Simulation summary

Formula	System	Theory	Positive-ion energy change on relaxing from the neutral's geometry [eV]	E(anion, optimized) − E(anion, neutral geometry) [eV]
gaseous Ru(PF3)4	name: tetrakis(trifluorophosphine)ruthenium	ωB97M-V//ωB97X-D3(BJ)	-1.14	-0.99